First-principles data

| Crystal | Case | Method | Shortest H-Mo distance [Å] | Bader charge of the H solute [e] | Expansion normal to the boundary, relative to the clean one [Å] |
|---|---|---|---|---|---|
| H at the Σ9 (221)[1-10] symmetric tilt grain boundary in bcc Mo | interstitial, 1.12 solute atoms per nm² | r²SCAN | 1.92 | -0.48 | 0.02 |